crystal & symmetry & system & theory & remark & result \\
\hline
Ca2LuSbO6 & C2/m & - & AM05 & - & calculated band gap 3.55 eV \\
Y3In4Al2 & C2/m & - & LDA & - & density of states within about 0.2 eV of the Fermi level 0.355 states/eV per atom \\
In$_{4}$Ga$_{2}$Se$_{5}$S & P3m1 & P = 4 GPa & r²SCAN+D3(BJ) & - & calculated smallest direct gap 0.974 eV \\
BaNiGe2 & Cmcm & - & PBEsol & - & elastic Debye temperature 282.0 K \\
MgGa$_{2}$SiAs$_{4}$ & Aem2 & - & SG4 & - & energy relative to the I-42m order 24.60 meV/atom \\
In$_{2}$Al$_{4}$N$_{3}$As$_{3}$ & P3m1 & +3% shear, axes [0001] and [1-100] & r2SCAN & - & mean distance to the nearest neighbour 2.134 Å; shortest distance from In to its first shell of neighbours 2.176 Å; longest distance from In to its first shell of neighbours 2.208 Å \\
CoAgBi$_{6}$ & R-3 & - & BEEF-vdW & - & density of states within about 0.2 eV of the Fermi level 0.758 states/eV per atom \\
C$_{22}$H$_{18}$N$_{4}$O$_{6}$S$_{2}$ & P2$_{1}$/c & +1% axial strain in the [100] direction & LDA & - & hole mass (harmonic mean over directions) 5.385 m_e \\
ordered Ga$_{0.5}$Al$_{0.5}$P$_{0.5}$As$_{0.5}$ & P3m1 & -1.5% biaxial strain parallel to (0001) & PET-MAD-S 1.6 (machine-learned potential) & - & energy relative to the unstrained cell 5.373 meV/atom; mean in-plane stress, positive in tension -2.728 GPa \\
FeRu$_{4}$CoAl$_{6}$ & Amm2 & - & HSE06 & not the ground state & density of states within about 0.4 eV of the Fermi level 0.210 states/eV per atom; spin polarisation near the Fermi level -21.53 %; largest spin moment on one atom 3.215 μB \\
CdN3 & P21/c & - & rev-vdW-DF2 & - & volume 15.2 Å³ per atom \\
ordered Al$_{0.75}$Ga$_{0.25}$O & C2 & -2% biaxial strain parallel to (001) & HSE06 & - & onset of strong absorption (10 per μm) 3.557 eV; reflectance at 589 nm 11.23 %; refractive index at 589 nm 2.008; extinction coefficient at 589 nm 0.000; refractive index at 193 nm 1.806; extinction coefficient at 193 nm 0.706 \\
LaAu$_{2}$CdGa$_{2}$ & P-3m1 & - & TM & doubtful: the cell isn't fully relaxed & density of states within about 0.2 eV of the Fermi level 0.508 states/eV per atom \\
triclinic silver dimolybdate & - & -1% biaxial strain parallel to (100) & PBEsol & doubtful & hole mass (harmonic mean over directions) 1.597 m_e \\
Ba2ZnAl & Imm2 & - & PBEsol & - & energy of formation -0.14 eV per atom \\
Ru$_{2}$NiCuAl$_{2}$ & P4mm & +0.5% axial strain in the [100] direction & MACE-MPA-0 (machine-learned potential) & - & energy relative to the unstrained cell 0.160 meV/atom; uniaxial stress, positive in tension 0.786 GPa \\
ordered Sr$_{2}$Zn$_{0.5}$Cd$_{0.5}$Pb$_{2}$OS$_{6}$ & P-4 & - & MACE-MPA-0 (machine-learned potential) & - & lowest optical phonon at the zone centre (negative if imaginary) 29.94 cm⁻¹ \\
BaCaCdP2 & Cmc21 & - & r2SCAN & - & volume 26.7 Å³ per atom \\
Li$_{2}$TeBr$_{6}$ & R-3 & - & HSE06+D3(BJ) & - & calculated smallest direct gap 3.370 eV; hole mass (harmonic mean over directions) 1.874 m_e \\
C2F6Se & P21/m & at 3 GPa & r²SCAN+D3(BJ) & doubtful: two programs disagree under rev-vdW-DF2 & volume 11.9 Å³ per atom \\
CrRhNi$_{2}$ & F222 & - & PBEsol & doubtful: it relaxed to a cell whose proportions differ from the given one's by over 8% & volume 11.4 Å³ per atom \\
C$_{44}$H$_{34}$N$_{2}$S$_{6}$ & P-1 & - & rVV10 & - & energy of formation -0.08 eV per atom \\
Pb$_{2}$Ti$_{4}$O$_{9}$F$_{2}$ & C2/m & +2% biaxial strain parallel to (010), zero out-of-plane strain & r2SCAN & doubtful & hole mass (harmonic mean over directions) 3.061 m_e \\
La3CuPbS7 & P63 & - & HSE06 & - & volume 23.8 Å³ per atom \\
MgAg$_{2}$F$_{12}$ & P-4m2 & - & r²SCAN+D3(BJ) & - & calculated smallest direct gap 1.041 eV \\
A-type europium(III) oxide & P-3m1 & - & TM & - & density of states within about 0.2 eV of the Fermi level 1.319 states/eV per atom; spin polarisation near the Fermi level 100 %; largest spin moment on one atom 5.950 μB \\
Sr4Pd2Au & R-3m & - & PET-OMAD-S (machine-learned potential) & without LO-TO splitting & top optical phonon 135 cm⁻¹ \\
Mo2WVSe5Te3 & Pm & at 4.5 GPa & r²SCAN+D3(BJ) & - & longest distance from V to its first shell of neighbours 2.645 Å; change in volume -8.048 % \\
Ni$_{2}$SiSe$_{4}$ & Fd-3m & - & PBEsol+SOC & - & density of states within about 0.4 eV of the Fermi level 0.623 states/eV per atom \\
TaWIrRh5 & Amm2 & - & PBEsol & - & lowest optical phonon at the zone centre (negative if imaginary) 107.9 cm⁻¹ \\
rhombohedral BiAlO$_{3}$ & - & +1.2% axial strain in the [11-20] direction & r2SCAN & - & volume 11.2 Å³ per atom \\
LaCu$_{2}$Ga$_{2}$ & P4/nmm & - & r2SCAN & - & energy of formation -0.48 eV per atom \\